IrCuO4 in I41md, (110) surface, 4.4 Å film by HISS (remark: doubtful) -> theoretical band gap Eg 0.2 eV
lithium thallium manganese bromide (Li2TlMnBr6) in P-1, #2, (100) slab, 10.4 Å film by HSEsol (remark: doubtful: the cells may differ in a second way, such as a distortion that only some of them made, so their differences needn't come from the stated change) -> theoretical band gap Eg 1.1 eV
CsIBr2 (cesium dibromoiodide) in R-3m, #166 by DSH -> theoretical band gap Eg 4.0 eV
LaAuCuGa2 in P4/nmm by DFT (LDA) -> theoretical band gap Eg 0.0 eV
lanthanum zirconium palladium antimonide (LaZrPd2Sb2), film, in (11-20) orientation,, about 9 Å thick (on the ordered crystal's own axes), with Lu for the outermost La by hybrid DFT (HSE06) -> theoretical band gap Eg 0.0 eV
intermetallic Co2Sn3(0001) slab in P63/mmc, #194, 18.9 Å film by DFT (PBEsol) -> theoretical band gap Eg 0.0 eV
intermetallic Au2Ag3, film, in (100) orientation,, about 10 Å thick, with Cu for the outermost Ag by HSEsol -> theoretical band gap Eg 0.0 eV
intermetallic Ti3Cu(110) slab in P4/mmm, #123, 8.1 Å film by hybrid DFT (HSE06) -> theoretical band gap Eg 0.0 eV
NbLaCaBaO6 in Cm, #8 by DFT (r2SCAN) -> theoretical band gap Eg 3.9 eV
intermetallic RuPt in R-3m, #166 by r2SCAN+SOC -> theoretical band gap Eg 0.0 eV
AgCsTeS3(001) slab in P21/c, #14, 4.1 Å film by HISS+SOC -> theoretical band gap Eg 1.6 eV; vs experiment: bulk AgCsTeS3 (β-KAgTeS3 type): band gap 2.4 eV
In2S3 in Fddd by hybrid DFT (HSE06) -> theoretical band gap Eg 1.9 eV; vs experiment: In2S3 (I41/amd): band gap 2.1 eV
calcium yttrium selenide (CaY2Se4) in Imma, #74, (110) slab, 14.5 Å film by HSEsol+SOC -> theoretical band gap Eg 2.2 eV
barium ruthenium germanide (BaRu2Ge2) in Fddd, #70, (010) slab, 10.5 Å film by DFT (PBEsol) -> theoretical band gap Eg 0.0 eV
PuRu2Si2 in I4/mmm by hybrid DFT (HSE06) -> theoretical band gap Eg 0.0 eV
YHfCoAs2 in P63mc, (10-10) surface, 10.4 Å film by hybrid DFT (HSE06) -> theoretical band gap Eg 0.0 eV